Na3Bi (P63/mmc): calculated and measured properties

### Formation energy
| source | value | notes |
|---|---|---|
| r2SCAN+rVV10 | -0.389 eV/atom | calculated |
| lab | -190.5 kJ/mol, or -0.4936 eV/atom | formation enthalpy |
| lab | -191 kJ/mol, or -0.494 eV/atom | formation enthalpy |

### Density
| source | value | notes |
|---|---|---|
| r2SCAN+rVV10 | 3.99 g/cm³ | calculated |
| lab | 3.7 g/cm³ | - |